Calculated properties

Q: What does PET-MAD-S 1.6 (machine-learned potential) give for Y3Te2S2 in C2/m?
A: The shear modulus (VRH average) is 21.27 GPa, the VRH Young's modulus is 55.10 GPa, the ν (Hill average) is 0.295, the polycrystalline longitudinal sound velocity is 3.986 km s⁻¹, the transverse sound velocity vt of the polycrystalline aggregate is 2.148 km s⁻¹ and the Debye temperature from elastic wave velocities is 229.3 K.

Q: What does SevenNet-l3i5 (machine-learned potential) give for Ga3Pd2Gd in P6/mmm?
A: The shear modulus (VRH average) is 34.07 GPa, the VRH Young's modulus is 92.94 GPa, the single-crystal elastic constant C11 is 158.1 GPa, the single-crystal elastic constant C12 is 87.88 GPa, the single-crystal elastic constant C13 is 84.25 GPa and the single-crystal elastic constant C33 is 200.6 GPa.

Task: estimate the SevenNet-0 (machine-learned potential) result for MgCd2SeTe2 in Immm.
Answer: shear modulus (VRH average) 16.80 GPa, VRH Young's modulus 45.36 GPa, ν (Hill average) 0.350, polycrystalline longitudinal sound velocity 3.461 km s⁻¹, transverse sound velocity vt of the polycrystalline aggregate 1.663 km s⁻¹ and Debye temperature from elastic wave velocities 186.6 K

Task: estimate the SevenNet-l3i5+D3(BJ) (machine-learned potential) result for Hf2TeSH2Br2 in Pm.
Answer: shear modulus (VRH average) 27.27 GPa, VRH Young's modulus 71.48 GPa and ν (Hill average) 0.311

Q: What does MACE-MPA-0 (machine-learned potential) give for MoZrN2 in P4/mmm?
A: The shear modulus (VRH average) is 91.29 GPa, the VRH Young's modulus is 247.3 GPa, the single-crystal elastic constant C11 is 395.7 GPa, the single-crystal elastic constant C12 is 289.7 GPa, the single-crystal elastic constant C13 is 155.2 GPa and the single-crystal elastic constant C33 is 552.9 GPa.

Task: estimate the vdW-DF-cx result for Zn2SrO3 in Immm.
Answer: shear modulus (VRH average) 60.34 GPa, VRH Young's modulus 156.2 GPa, ν (Hill average) 0.295, polycrystalline longitudinal sound velocity 5.901 km s⁻¹ and transverse sound velocity vt of the polycrystalline aggregate 3.184 km s⁻¹

Task: estimate the PET-MAD-S 1.6+D3(BJ) (machine-learned potential) result for Zn3MgPo4 in P-43m.
Answer: shear modulus (VRH average) 14.30 GPa, VRH Young's modulus 38.31 GPa, single-crystal elastic constant C11 52.05 GPa, single-crystal elastic constant C12 33.53 GPa, single-crystal elastic constant C44 19.15 GPa and ν (Hill average) 0.339

Q: What does PET-OMAD-S (machine-learned potential) give for Ga5In2PAs6 in R3m?
A: The shear modulus (VRH average) is 31.89 GPa, the VRH Young's modulus is 81.44 GPa, the single-crystal elastic constant C11 is 108.0 GPa, the single-crystal elastic constant C12 is 38.41 GPa, the single-crystal elastic constant C13 is 33.09 GPa and the single-crystal elastic constant C33 is 122.3 GPa.

Task: estimate the SevenNet-0 (machine-learned potential) result for BiCrO3 in Pm-3m (remark: not the ground state).
Answer: shear modulus (VRH average) 50.57 GPa, VRH Young's modulus 139.3 GPa, single-crystal elastic constant C11 243.8 GPa, single-crystal elastic constant C12 162.9 GPa, single-crystal elastic constant C44 58.69 GPa and ν (Hill average) 0.378

Task: estimate the MACE-MPA-0 (machine-learned potential) result for KLiAgAs in R3m.
Answer: shear modulus (VRH average) 14.11 GPa, VRH Young's modulus 35.49 GPa, single-crystal elastic constant C11 78.97 GPa, single-crystal elastic constant C12 23.61 GPa, single-crystal elastic constant C13 2.35 GPa and single-crystal elastic constant C33 33.21 GPa

Task: estimate the PET-MAD-S 1.6 (machine-learned potential) result for RbK2Cu3As2 in R-3m.
Answer: shear modulus (VRH average) 14.28 GPa, VRH Young's modulus 36.59 GPa, single-crystal elastic constant C11 44.88 GPa, single-crystal elastic constant C12 16.04 GPa, single-crystal elastic constant C13 18.74 GPa and single-crystal elastic constant C33 56.15 GPa

Task: estimate the MACE-MPA-0 (machine-learned potential) result for PtTa4Ti5 in P4/mmm.
Answer: shear modulus (VRH average) 26.42 GPa, VRH Young's modulus 74.60 GPa, single-crystal elastic constant C11 168.6 GPa, single-crystal elastic constant C12 146.2 GPa, single-crystal elastic constant C13 127.3 GPa and single-crystal elastic constant C33 144.9 GPa